DFT results

DFT (r2SCAN) gives a Si dangling bond (backed by two N and one O) with As in place of the Si near the interface of SiO2 on Si3N4 (0.7 angstroms inside the Si$_3$N$_4$ (amorphous) from interface 2) (remark: one site in one model; shallow levels aren't counted) an equilibrium charge state for E$_F$ = E$_{VBM}$ of a-Si$_3$N$_4$ of 0.00 e and a stable charge state at the CBM of amorphous Si$_3$N$_4$ of -2 e.